First-principles data

GaAgSc2 in Fm-3m, cubic, Pb atom occupying a Ga lattice site, 1-in-8 replacement
functional: HISS
density of states within about 0.4 eV of the Fermi level: 0.452 states/eV per atom

AlB2 in P6/mmm, hexagonal, Mo atom occupying an Al lattice site, 1-in-24 replacement
functional: GGA-PBEsol
remark: doubtful
density of states within about 0.4 eV of the Fermi level: 0.129 states/eV per atom

MnCoB2 in Pmc21, Cr substituting for Mn, 12.5% Cr
functional: HSE
remark: doubtful: the cell isn't fully relaxed
density of states within about 0.4 eV of the Fermi level: 0.164 states/eV per atom
spin polarisation near the Fermi level: 35.24 %
net spin moment of the cell: 38.51 μB
largest spin moment on one atom: 3.555 μB

Ti9In2GaN3 in P-3m1
functional: TASK
density of states within about 0.4 eV of the Fermi level: 1.020 states/eV per atom

Au3AgGeSb3 in Pm-3m, cubic
functional: GGA-PBEsol
density of states within about 0.4 eV of the Fermi level: 0.461 states/eV per atom

Ta2ZrSi2 in P4/mbm, tetragonal, W atom occupying a Zr lattice site, 1-in-6 replacement
functional: GGA-PBEsol
density of states within about 0.4 eV of the Fermi level: 0.427 states/eV per atom

ordered NbW2.5Mo2.5 in C2/m, monoclinic, Re atom occupying a W lattice site (next to 3 Mo, 2 Nb and 3 W), 20% Re substitution
functional: GGA-PBEsol
density of states within about 0.4 eV of the Fermi level: 0.519 states/eV per atom

Bi2SmO4Br in P4/mmm, tetragonal
functional: r²SCAN
density of states within about 0.4 eV of the Fermi level: 0.341 states/eV per atom
spin polarisation near the Fermi level: 99.93 %
largest spin moment on one atom: 4.987 μB

SnInLa14 in P4/mmm, tetragonal, neutral La monovacancy (site 2 of 5), supercell of 32 atoms
functional: r2SCAN+SOC
density of states within about 0.4 eV of the Fermi level: 1.355 states/eV per atom

Zn2Rh4HfSi in P4/mmm, tetragonal, Ga atom occupying a Si lattice site, 1-in-4 replacement
functional: OFR2
density of states within about 0.4 eV of the Fermi level: 0.241 states/eV per atom

NbHf2TiO8 in Pmm2, orthorhombic, neutral O monovacancy (site 5 of 8), supercell of 24 atoms
functional: HISS
density of states within about 0.4 eV of the Fermi level: 0.110 states/eV per atom

RuLiO3 in R-3c, rhombohedral, Na atom occupying a Li lattice site, 1-in-8 replacement
functional: HSEsol+SOC
remark: doubtful: a missing or small moment may come from starting with too little spin, or none
density of states within about 0.4 eV of the Fermi level: 0.301 states/eV per atom

NbTa2Hf3C6 in P-1, triclinic, neutral C monovacancy (next to 3 Hf, 2 Nb and 1 Ta), supercell of 24 atoms
functional: OFR2
density of states within about 0.4 eV of the Fermi level: 0.301 states/eV per atom

Cu3Au13 in Amm2, orthorhombic, Hg atom occupying an Au lattice site (site 4 of 7), 1-in-26 replacement
functional: r2SCAN-L
density of states within about 0.4 eV of the Fermi level: 0.274 states/eV per atom

HfTi2Ni2Si3 in Pm, Mn substituting for Ni (5-fold site), 1 in 8
functional: LDA
density of states within about 0.4 eV of the Fermi level: 0.816 states/eV per atom

PdNbSi in Pnma, orthorhombic, Pb atom occupying a Nb lattice site, 25% Pb substitution
functional: HSE
density of states within about 0.4 eV of the Fermi level: 0.395 states/eV per atom

RuCr3 in P4/mmm, tetragonal, W atom occupying a Cr lattice site (13-fold site), 1-in-24 replacement
functional: GGA-PBEsol
density of states within about 0.4 eV of the Fermi level: 1.080 states/eV per atom
spin polarisation near the Fermi level: 11.50 %
net spin moment of the cell: 6.874 μB
largest spin moment on one atom: 0.696 μB

Ti3Hf4CN6 in R3m, rhombohedral
functional: optB86b-vdW
density of states within about 0.4 eV of the Fermi level: 0.348 states/eV per atom

CdO in Fm-3m, cubic, Cu atom occupying a Cd lattice site, 1-in-16 replacement
functional: GGA-PBEsol
density of states within about 0.4 eV of the Fermi level: 0.099 states/eV per atom
spin polarisation near the Fermi level: 24.85 %
net spin moment of the cell: 0.865 μB
largest spin moment on one atom: 0.472 μB

ordered Hf0.625Zr0.375C in P3m1, trigonal, neutral Zr monovacancy (site 2 of 3), supercell of 48 atoms
functional: GGA-PBEsol
density of states within about 0.4 eV of the Fermi level: 0.267 states/eV per atom

Cu4Ge2SeSTe4 in Cm
functional: HSE12s
density of states within about 0.4 eV of the Fermi level: 0.187 states/eV per atom

ordered Hf0.5Zr0.5S1.75Te0.25 in Pm, monoclinic
functional: LDA
density of states within about 0.4 eV of the Fermi level: 0.158 states/eV per atom

PtCu3 in Pm-3m, Au substituting for Pt, 1 in 8
functional: GGA-PBEsol
density of states within about 0.4 eV of the Fermi level: 0.421 states/eV per atom

Zn3Cu3Au2 in Pmmm, orthorhombic, Ni atom occupying a Cu lattice site (next to 4 Au, 4 Cu and 4 Zn), 1-in-12 replacement
functional: HSE
density of states within about 0.4 eV of the Fermi level: 0.238 states/eV per atom

Al11Hf5 in P4mm, tetragonal
functional: HSE
density of states within about 0.4 eV of the Fermi level: 0.297 states/eV per atom

NbCoAl5 in P4/mmm
functional: LDA
density of states within about 0.4 eV of the Fermi level: 0.507 states/eV per atom

Ti6Ir7Al16 in Fm-3m
functional: GGA-PBEsol
remark: doubtful
density of states within about 0.4 eV of the Fermi level: 0.528 states/eV per atom

SnHfS3Te in Cm, monoclinic, neutral Sn-on-S antisite defect (site 2 of 6), supercell of 24 atoms
functional: rVV10
density of states within about 0.4 eV of the Fermi level: 0.234 states/eV per atom

Ca3YAl8 in P3m1, neutral Ca vacancy (next to 12 Al, 3 Ca and 1 Y), 36-atom cell
functional: optB88-vdW
density of states within about 0.4 eV of the Fermi level: 0.531 states/eV per atom

Mg19Sn2In3 in P1, close pair
functional: r2SCAN+D3(BJ)
density of states within about 0.4 eV of the Fermi level: 0.392 states/eV per atom

Pt4Mo5 in I4/mmm, tetragonal, neutral Mo monovacancy (next to 6 Mo and 6 Pt), supercell of 27 atoms
functional: SG4
density of states within about 0.4 eV of the Fermi level: 0.886 states/eV per atom

ordered Ta2W2.5Mo0.5 in P4/mmm, tetragonal, Hf atom occupying a Ta lattice site (site 1 of 2), 1-in-16 replacement
functional: r²SCAN
density of states within about 0.4 eV of the Fermi level: 0.618 states/eV per atom